DFT results

compound & system & theory & remark & harmonic wavenumber (intensity-weighted mean) [cm-1] \\
\hline
α-cristobalite SiO2(101) slab bearing 4.9 single silanols (≡Si-OH) per square nanometer of surface & band of the Si-O stretch of OH bonded to Si (mixed with the bend of OH bonded to Ge; motion of the slab's own bonds; 4 modes per cell) at the reacting site before the step Ge-O-H* + Hf(NMe2)4 → Ge-O-Hf(NMe2)3* + HNMe2 (earlier: GeCl4 binds at O-H and loses Cl as HCl, then H2O replaces the grafted group's Cl with OH, releasing HCl (three times)), A_cell = 1.6 nm² & GGA-PBEsol & such values missed their lab check in r2SCAN+rVV10 & 912 \\